Simulation summary

- Ta2PdSe2S4 [C2/m]: r2SCAN+rVV10 formation energy -0.91 eV/atom
- Gd2Ti1.5Ru0.5O7 [Fd-3m], random alloy: r2SCAN formation energy -3.28 eV/atom
- Fe3.75V1.25SiB2 [I4/mcm], random solid solution: r2SCAN formation energy -0.35 eV/atom
- GaSb0.933N0.067 [F-43m], random solid solution: r2SCAN+rVV10 formation energy -0.16 eV/atom
- Ge0.5Ti0.5O2 [P4_2/mnm], random solid solution: r2SCAN formation energy -2.54 eV/atom
- Nb4TiS8 [P6_3/mmc]: r2SCAN formation energy -1.43 eV/atom
- CdTe0.257Se0.743 [F-43m], random solid solution: r2SCAN+rVV10 formation energy -0.66 eV/atom
- Y0.5In1.5O3 [Ia-3], random alloy: r2SCAN formation energy -2.33 eV/atom
- In1.25Ga0.75O3 [R-3c], random alloy: r2SCAN formation energy -1.88 eV/atom
- CuGdAs2 [P4/nmm]: r2SCAN formation energy -0.92 eV/atom
- Ni2Si0.5Ge0.5O4 [Fd-3m], random solid solution: r2SCAN+U formation energy -1.82 eV/atom
- CdZnSe2 [Pmn21]: r2SCAN+rVV10 formation energy -0.76 eV/atom